Computed values

We ran r²SCAN-D4//ωB97X-D3(BJ) on the gas-phase dissociative electron attachment e⁻ + Se(NH2)(OiPr) → Se(OiPr) + NH2⁻ (remark: not checked against measurements) and found that its thermochemical threshold Eth(0 K) is 1.87 eV.
When iron in an interstitial position (Fe_i) in c-elemental silicon (charge 0, spin 1, about Td symmetry, nucleus: Si with 4 Si at 2.35 to 2.38 Å and 1 Fe at 2.74 Å, 2.74 Å from the atom with the most spin, mean of 6 alike) is calculated with HSE06 hybrid DFT, the net unpaired spin inside the atomic Voronoi polyhedron is -0.041 electrons, the spin-up minus spin-down s occupation in the atom's PAW sphere is 0.001 electrons, the Np↑ − Np↓ in the atom's PAW sphere is -0.013 electrons and the d-orbital spin population in the atom's PAW sphere is 0.001 electrons.